NbCrPt14 in #2
functional: HSE06
remark: doubtful: it includes the strain energy of another functional's geometry
E_mix (ref. NbPt7 and CrPt7, both C2/m): 0.421 meV/atom